DFT results

| Compound | Symmetry | System | Theory | Remark | Result |
|---|---|---|---|---|---|
| Ti-Ir-Co-Pt compound TiIrCoPt | F-43m | - | PBEsol+DMFT | - | largest persistent d-electron local moment in the paramagnet 1.023 Bohr magnetons; largest instantaneous d-shell magnetic moment 1.671 Bohr magnetons; quasiparticle mass renormalisation 1.855 |
| Pb4STe3 | P4/mmm | [001] axis strained by +2%, remaining dimensions unchanged | HSE06 | - | calculated minimum direct band gap 0.576 eV; E_strained − E_unstrained 4.336 meV/atom; tension-positive uniaxial stress 2.041 GPa |
| ErPdBi | F-43m | - | PBEsol | - | net magnetic moment μ 0.9 μB/atom |
| Ca-La-Ag compound CaLa2Ag6 | P6/mmm | -0.8% uniaxial deformation along [11-20] | r2SCAN+SOC | - | calculated energy gap 0.0 eV |
| europium nickel antimonide (EuNi4Sb2) | P4_2/mnm | - | r²SCAN | - | formation enthalpy -0.3 eV atom⁻¹ |
| Rb3NbO4 | I-42m | - | mBJ | - | electron band mass 3.04 mₑ |
| LiGe2P3 | Cm | - | PBEsol | doubtful: it relaxed to a cell whose proportions differ from the given one's by over 8% | formation enthalpy -0.1 eV atom⁻¹ |
| C14H8AuP6O2 | P-1 | under an applied pressure of 3 GPa | rVV10 | - | lattice parameter a 4.537 Å; unit-cell edge length b 6.375 Å; lattice constant c 13.17 Å; theoretical density 2.776 g/cm^3; mean nearest-neighbour distance 1.314 Å; mean distance d_avg of the 4 nearest atoms from the Au site 2.396 Å |